Simulation summary

Crystal	System	Theory	Remark	⁶⁷Zn C_Q [MHz]
amorphous-phase InGaZnO4	Zn atom (bonded to 4 O; 3.83 Å from the defect) at an O vacancy (charge 0; the missing O was bonded to 1 In, 1 Ga and 2 Zn; nearest metals Zn at 1.5 Å, Ga at 2.0 Å, Zn at 2.3 Å, In at 2.9 Å and Ga at 3.3 Å)	HSE06 on r2SCAN geometries	such values missed their lab check; a learned potential made the glass	20.5